Calculations on [Ag(C3H3N2)2]- in aqueous media (linear, singlet, ligand bound by 2 ring N; ligand, in any protonation state: pyrazole) with B3LYP-D4/C-PCM with no outer waters yield a zero-point energy of 312.4 kJ mol⁻¹ and a number of atoms coordinated to Ag of 2.